When a (101̄1)-oriented Hf₂ZnAl₃ surface in R3̄m is calculated with PET-MAD, the adsorption energy of intact CH₄ from a machine-learned potential, with geometries optimized by the same potential is -0.49 eV.